DFT results

DFT-r2SCAN run on NiCoSi4 [P4/mmm, tetragonal], Zn as a dilute alloying solute finished: heat of solution of Zn = 0.43 eV, heat of solution of Zn at saturation = 0.54 eV, change of volume by one atom of Zn = 3.0 Å³
DFT-r2SCAN run on Ta4SiC2 [Cmcm, orthorhombic], Zn as a dilute alloying solute finished: heat of solution of Zn = 0.29 eV, heat of solution of Zn at saturation = 0.29 eV, change of volume by one atom of Zn = 1.0 Å³